First-principles data

A neutral Ga_{Al} center in Ga₂AlSb₃ in No. 8 (vs. pure elements, 30 atoms/cell) was studied in DFT (PBEsol), where its E_f equals -0.02 eV.